PET-MAD-S 1.6+D3(BJ) (machine-learned potential) gives tetragonal ordered Hg0.2Mg0.8S (space group I-4m2) a lowest Γ-point phonon frequency excluding acoustic modes (imaginary reported as negative) of 33.08 cm-1. HSE predicts that monoclinic Ga3AlAsP3 (space group Pm) has a formation energy per atom of -0.55 eV per atom. MACE-MPA-0 (machine-learned potential) predicts that rhombohedral TiSn3S5Se3 (space group R3m) has a formation energy per atom of -0.56 eV per atom. r²SCAN gives rhombohedral La2AsSe (space group R-3m) a unit-cell parameter a of 4.350 Å, a unit cell dimension c of 21.35 Å, a density of 6.147 g cm⁻³ and an average distance from each atom to its closest neighbor of 3.059 Å. rev-vdW-DF2 predicts that cubic Hf3Sn (space group Pm-3n) has a D(E) averaged from about 0.2 eV below to about 0.2 eV above EF of 1.232 states/eV per atom, a Voigt–Reuss–Hill shear modulus of 38.48 GPa, a Hill Young's modulus EH of 104.0 GPa, a single-crystal elastic constant C11 of 226.6 GPa, a single-crystal elastic constant C12 of 61.41 GPa and a single-crystal elastic constant C44 of 21.78 GPa. vdW-DF-C09 gives tetragonal ordered MgS0.5Te0.5 (space group I-42d) (at p = 1 GPa) a volume of 27.5 Å³ per atom. GGA-PBEsol predicts that monoclinic scandium dioxide (space group C2/m) (under uniaxial strain of +3% in the [100] direction, other dimensions fixed) (remark: without LO-TO splitting) has a top zone-centre optical mode of 913 cm-1. r2SCAN+SOC predicts that BaAg2InSn (space group I-4m2) has a formation energy per atom of -0.35 eV per atom. r²SCAN gives monoclinic BaSr2Cd2O5 (space group C2/m) (remark: doubtful) a hole effective mass (harmonic mean over directions) of 1.574 mₑ. GGA-PBEsol predicts that tetragonal Pb3SnTe4 (space group P4/mmm) has a single-crystal elastic constant C33 of 128.6 GPa, a single-crystal elastic constant C44 of 15.38 GPa, a Poisson's ratio (Voigt–Reuss–Hill average) of 0.243, a longitudinal wave velocity of the polycrystalline aggregate of 3.242 km/s, a polycrystalline transverse sound velocity of 1.888 km/s and an elastic Debye temperature θD of 194.6 K. LDA predicts that rock-salt InSb (space group Fm-3m) has a D(E) averaged from about 0.4 eV below to about 0.4 eV above EF of 0.563 states/eV per atom. WC predicts that trigonal WCdInF6 (space group P312) (remark: doubtful: the cells may be in different spin or electronic states, so their differences needn't come from the stated change) has a formation energy per atom of -1.89 eV per atom. DD-RSH-CAM predicts that tetragonal CsKLi2Te2 (space group P4mm) has a calculated bandgap energy of 3.48 eV. r²SCAN gives orthorhombic Fr3CsPt2H4 (space group Amm2) a lowest Γ-point phonon frequency excluding acoustic modes (imaginary reported as negative) of 22.08 cm-1. r²SCAN predicts that orthorhombic NbRu5 (space group Cmmm) has a lowest Γ-point phonon frequency excluding acoustic modes (imaginary reported as negative) of 114.9 cm-1. HSE gives monoclinic CsKBe2Br6 (space group Cm) (-0.75% (100) biaxial strain) a calculated lowest direct band-gap energy E_dir of 5.764 eV.